amorphous SiO2 with 4.1 OH per nm², reaction [C2H5O]* + MoOCl4 → Cl* + [C2H5O]MoOCl3 at a full inhibitor layer of ethanol (bound by EtOH + OH* → C2H5O* + H2O; 3.4 per nm²), 1.45 nm² cell, gas at 10 Pa by transition-state theory on HSE06-D3(BJ)//r²SCAN+rVV10 (remark: not checked against measurements; an unconfirmed saddle; one patch of a glass that a learned potential made; the slab has a lower form; with estimated vibrations) -> Arrhenius activation energy of the reaction from the adsorbed state (400 °C) 1.14 eV, log10 of the rate constant of the reaction from the adsorbed state in s⁻¹ (400 °C) 3.1, log10 of the reverse rate constant in s⁻¹ (400 °C) 5.1, log10 of the reaction probability per collision (400 °C) -8.6
amorphous HfO2 surface with an OH density of 6.7 nm⁻², reaction C3H7Cl2OSi* + H2O → C3H8Cl2OSi + OH* at a full inhibitor layer of trichloro(propyl)silane (bound by Si(nPr)Cl3 + H* → SiC3H7Cl2* + HCl; 2.5 per nm²), in-plane cell area 1.19 nm², pressure of the gas 10 Pa by transition-state theory on ωB97M-V//r²SCAN+rVV10 (remark: r2SCAN+rVV10 missed its lab check on layers' densities and losses; one patch of a glass that a learned potential made) -> Arrhenius activation energy of the reaction from the adsorbed state (250 °C) 1.09 eV, log10 of the rate constant of the reaction from the adsorbed state in s⁻¹ (250 °C) 1.1, log10 of the reverse rate constant in s⁻¹ (250 °C) 10.5, Arrhenius activation energy of desorption of the gaseous product (250 °C) 0.78 eV, log10 of the rate constant of desorption of the gaseous product in s⁻¹ (250 °C) 11.1, log10 of the reaction probability per collision (250 °C) -8.3
Cu (111), bare, reaction AlMe2(OiPr) → C5H12AlO* + H* (by C-H scission; AlMe2(OiPr) = isopropoxodimethylaluminium), in-plane cell area 0.88 nm², pressure of the gas 10 Pa by transition-state theory on rev-vdW-DF2//r²SCAN+rVV10 (remark: this method missed its lab check on sticking probabilities) -> Arrhenius activation energy of the reaction from the adsorbed state (250 °C) 0.64 eV, log10 of the rate constant of the reaction from the adsorbed state in s⁻¹ (250 °C) 6.6, log10 of the reverse rate constant in s⁻¹ (250 °C) 10.5, log10 of the reaction probability per collision (250 °C) -1.3
bare W(110), reaction HfCp(OMe)3 → C8H13HfO3* + H* (by C-H scission; HfCp(OMe)3 = (cyclopentadienyl)trimethoxohafnium) at a full inhibitor layer of bis(dimethylamino)dimethylsilane (bound by SiMe2(NMe2)2 → SiC4H12N* + C2H6N*; 1.3 per nm²), less one molecule per cell,, 1.48 nm² cell, gas at 10 Pa by transition-state theory on optB88-vdW//r²SCAN+rVV10 (remark: not checked against measurements; with estimated vibrations) -> Arrhenius activation energy of the reaction from the adsorbed state (250 °C) 0.09 eV, log10 of the rate constant of the reaction from the adsorbed state in s⁻¹ (250 °C) 12.2, log10 of the reverse rate constant in s⁻¹ (250 °C) 3.5, log10 of the reaction probability per collision (250 °C) 0.0
amorphous Si3N4 film surface with NH2 and NH site densities of 4.3 and 4.3 nm⁻², respectively, reaction NH2* + tBuCOOH → O2CtBu* + NH3 (tBuCOOH = pivalic acid), in-plane cell area 1.16 nm², pressure of the gas 10 Pa by transition-state theory on r²SCAN+rVV10 (remark: this method missed its lab check on sticking probabilities; its edge-sharing tetrahedra may be unusually reactive; one patch of a glass that a learned potential made; the slab has a lower form) -> Arrhenius activation energy of the reaction from the adsorbed state (250 °C) 0.85 eV, log10 of the prefactor of the reaction from the adsorbed state in s⁻¹ (250 °C) 13.1, log10 of the rate constant of the reaction from the adsorbed state in s⁻¹ (250 °C) 4.9, log10 of the reverse rate constant in s⁻¹ (250 °C) 6.1, log10 of the reaction probability per collision (250 °C) -3.2
amorphous Al2O3 with 7.2 OH per nm², reaction [C2H3O2]* + Mo(PhEt)2 → [C2H3O2]Mo(PhEt)* + PhEt (Mo(PhEt)2 = bis(ethylbenzene)molybdenum) at a full inhibitor layer of acetic acid (bound by AcOH + OH* → C2H3O2* + H2O; 5.4 per nm²), less one molecule per cell,, 1.11 nm² cell, gas at 10 Pa by transition-state theory on optB88-vdW//r²SCAN+rVV10 (remark: not checked against measurements; a higher saddle may lie on the way; an unconfirmed saddle; one patch of a glass that a learned potential made; the reference layer relaxed to a lower form; the slab has a lower form; with estimated vibrations) -> Arrhenius activation energy of the reaction from the adsorbed state (250 °C) 1.43 eV, log10 of the rate constant of the reaction from the adsorbed state in s⁻¹ (250 °C) -0.6, log10 of the reaction probability per collision (250 °C) -11.4
Mo (110), bare, reaction Mo(cht)(CO)3 → Mo(cht)(CO)2* + CO* (Mo(cht)(CO)3 = tricarbonyl(cycloheptatriene)molybdenum) at a full inhibitor layer of bis(dimethylamino)dimethylsilane (bound by SiMe2(NMe2)2 → SiC6H17N2* + ½ H2; 2.0 per nm²), in-plane cell area 1.54 nm², pressure of the gas 10 Pa by transition-state theory on optB88-vdW//r²SCAN+rVV10 (remark: not checked against measurements; from a constrained structure, not a true saddle; the inhibitors move aside, over an unknown barrier; the rate leaves out the wait in a deeper state, so may be far too fast; the top may be a constrained point on the way into the layer; with estimated vibrations) -> Arrhenius activation energy of the reaction from the adsorbed state (250 °C) 0.95 eV, log10 of the rate constant of the reaction from the adsorbed state in s⁻¹ (250 °C) 1.5, log10 of the reverse rate constant in s⁻¹ (250 °C) -14.7, log10 of the reaction probability per collision (250 °C) -9.4
Ru (0001), bare, reaction BuPO3H2 → O2P(OH)Bu* + H* (by O-H scission; BuPO3H2 = butylphosphonic acid), in-plane cell area 1.01 nm², pressure of the gas 10 Pa by transition-state theory on rev-vdW-DF2//r²SCAN+rVV10 (remark: this method missed its lab check on sticking probabilities) -> Arrhenius activation energy of the reaction from the adsorbed state (250 °C) 0.15 eV, log10 of the rate constant of the reaction from the adsorbed state in s⁻¹ (250 °C) 11.2, log10 of the reverse rate constant in s⁻¹ (250 °C) 1.6, log10 of the reaction probability per collision (250 °C) 0.0
TiN(111) capped by 1 ML O in the next-layer N positions, with one in three O bearing H, reaction O-H* + SiMe2(NMe2)2 → O-SiMe2(NMe2)* + HNMe2 (SiMe2(NMe2)2 = bis(dimethylamino)dimethylsilane), in-plane cell area 0.93 nm², pressure of the gas 10 Pa by transition-state theory on rev-vdW-DF2//r²SCAN+rVV10 (remark: this method missed its lab check on sticking probabilities; from a constrained structure, not a true saddle; with estimated vibrations) -> Arrhenius activation energy of the reaction from the adsorbed state (250 °C) 1.53 eV, log10 of the rate constant of the reaction from the adsorbed state in s⁻¹ (250 °C) -1.5, log10 of the reaction probability per collision (250 °C) -10.5
hydroxylated (-111) surface of monoclinic ZrO2, with 4.5 bridging OH groups per nm², reaction Ru(dmbd)(CO)3 → Ru(dmbd)(CO)2* + CO (Ru(dmbd)(CO)3 = tricarbonyl(2,3-dimethylbutadiene)ruthenium), in-plane cell area 1.33 nm², pressure of the gas 10 Pa by transition-state theory on optB88-vdW//r²SCAN+rVV10 (remark: r2SCAN+rVV10 missed its lab check on sticking probabilities) -> Arrhenius activation energy of the reaction from the adsorbed state (250 °C) 1.36 eV, log10 of the rate constant of the reaction from the adsorbed state in s⁻¹ (250 °C) -1.1, log10 of the reverse rate constant in s⁻¹ (250 °C) 11.3, log10 of the reaction probability per collision (250 °C) -10.5
bare C54-TiSi2(001), reaction [C2H3O2]* + Ru(tmm)(CO)3 → [C2H3O2]Ru(tmm)(CO)2* + CO (Ru(tmm)(CO)3 = tricarbonyl(trimethylenemethane)ruthenium) at a full inhibitor layer of acetic acid (bound by AcOH → C2H3O2* + H*; 3.2 per nm²), 1.57 nm² cell, gas at 10 Pa by transition-state theory on r²SCAN+rVV10 (remark: not checked against measurements; the slab has a lower form; with estimated vibrations) -> Arrhenius activation energy of the reaction from the adsorbed state (250 °C) 1.83 eV, log10 of the prefactor of the reaction from the adsorbed state in s⁻¹ (250 °C) 13.1, log10 of the rate constant of the reaction from the adsorbed state in s⁻¹ (250 °C) -4.6, log10 of the reverse rate constant in s⁻¹ (250 °C) -2.7, Arrhenius activation energy of desorption of the gaseous product (250 °C) 1.05 eV, log10 of the prefactor of desorption of the gaseous product in s⁻¹ (250 °C) 15.6